r2SCAN gives LuCo$_{2}$Ge$_{2}$ [I4/mmm] (uniaxially strained by +3% along [001], zero transverse strain) a N(E) within ~0.2 eV of E$_{F}$ of 0.416 states/eV per atom, a ΔE vs. the undeformed cell of 9.267 meV/atom and a uniaxial stress σ (positive in tension) of 6.496 GPa.

PET-OMat-S+D3(BJ) (machine-learned potential) gives Rh2O3(II)-type Ga$_{2}$O$_{3}$ (under biaxial strain of -1% in the (100) plane) a ΔE vs. the undeformed cell of 1.862 meV/atom and a mean in-plane stress σ$_{∥}$ (positive = tensile) of -3.115 GPa.

PET-OMat-S (machine-learned potential) gives Ga4P2AsSb [P3m1] a lowest optical-branch frequency at the BZ center (negative for an imaginary mode) of 38.45 cm-1, a direction-averaged lattice contribution to the thermal conductivity at 300 K of 14.22 W m-1 K-1, a phonon thermal conductivity perpendicular to the c-axis at 300 K of 16.42 W m-1 K-1, a c-axis κ$_{lat}$ at 300 K of 9.812 W m-1 K-1 and a mean κ$_{lat}$ of the monoisotopic crystal at T = 300 K of 14.49 W m-1 K-1.

HSE06 predicts that YScSn [P4/nmm] has a formation enthalpy of -0.79 eV/atom.